When an O atom (bonded to 2 Si at 1.62 to 1.66 Å with an angle of 132°; 3.5 Å from the defect's centre; 1.2 Å into the amorphous SiO2 from the interface) at a Si dangling bond (backed by three Si, a model of the Pb1 centre) (charge -1; 0.5 Å into the Si from the interface) in a stack of Si(001)–SiO2 interface model 4 is calculated with HSE06 (remark: one small model of the interface), the intrinsic-atomic-orbital (IAO) charge of O (ground state) is -0.91 e.